We ran r2SCAN on C on O's site near the interface of amorphous HfO2 on amorphous In3GaZn2O8 (2.5 Å into the amorphous In3GaZn2O8 from interface 1) (remark: one site in one model; one charge is only metastable; the glass itself may hold the carrier; includes a wider rearrangement of the stack; its depth differs with its charge; the same calculation in HSE06 missed its lab check) and found that its (+6/+4) charge transition level above the VBM of amorphous In3GaZn2O8 is 1.56 eV, its (+4/+2) charge transition level above the VBM of amorphous In3GaZn2O8 is 1.78 eV and its (+2/-2) charge transition level above the VBM of amorphous In3GaZn2O8 is 1.95 eV.

We ran HSE06 on interstitial O near the interface of amorphous Al2O3 on amorphous In3GaZn2O8 (3.4 Å into the amorphous In3GaZn2O8 from interface 2, bonded to 1 In + 1 O + 1 Zn at charge 0, bonded to 1 In + 2 Zn at charge -2) (remark: one site in one model; a metastable level; the glass itself may hold the carrier; this method missed its lab check) and found that its (0/-1) charge transition level above the VBM of amorphous In3GaZn2O8 is 1.99 eV, its thermodynamic transition level (0/-1), energy below the conduction band minimum of amorphous In3GaZn2O8 is 0.27 eV, its (0/-1) charge transition level above the VBM of amorphous Al2O3 is 2.48 eV and its thermodynamic transition level (0/-1), energy below the conduction band minimum of amorphous Al2O3 is 2.96 eV.